Compound & Space group & Theory & Result \\
\hline
Au2ZrAl & Fm-3m, No. 225 & r2SCAN & bulk modulus 151 GPa \\
CaB2C6 & Fmm2, No. 42 & r2SCAN & density 2.17 g/cm³; energy above competing phases 42 meV/atom; cohesive energy 6.89 eV/atom \\
HfOsGe & P-62m, No. 189 & r2SCAN & volume 16.3 Å³ per atom \\
Mn2Rh & I4/mmm, No. 139 & r2SCAN & volume 14.1 Å³ per atom \\